Q: What does r2SCAN+rVV10 give for a Cl atom (bonded to H, and to Ti of the surface; donating an H bond to O) of intact adsorbed HCl on clean (101)-oriented anatase-type TiO2 surface (adsorption density 0.86 nm⁻²)?
A: The length of the Cl–H bond is 1.32 angstrom, the length of the Cl-Ti bond to the substrate is 2.85 angstrom, the H-to-acceptor separation in the H bond donated to oxygen is 1.81 angstrom and the height along the surface normal, measured from the adsorbate-free slab's topmost heavy atom is 1.7 angstrom.